palladium chromium sulfide PdCr2S4 in Fd-3m by r2SCAN -> mean atomic volume 17.7 A^3/atom
intermetallic Cr4Mn5 in I4/mmm by r2SCAN -> average partial charge on chromium by Bader partitioning 0.05 e, average partial charge on manganese by Bader partitioning -0.04 e